Calculated properties

S/1H-MoS2 (one S atom, pristine free-standing monolayer) / rev-vdW-DF2 on r²SCAN+rVV10 geometries (remark: barely checked against measurements) / atomic binding energy at the strongest binding site (free-atom reference, exothermic positive) 2.13 eV